First-principles data

According to HSE06@PBE, the (010) surface of Ge5STe4 [Cm] (6.2 Å film) has an electron affinity of 4.13 eV. According to DFT-PBE, the orthorhombic-I hafnium(IV) oxide(001) surface (film thickness 15.1 Å) has an electron affinity of 3.81 eV. Experimentally, HfO2 (phase not stated) has an electron affinity of 2.5 eV.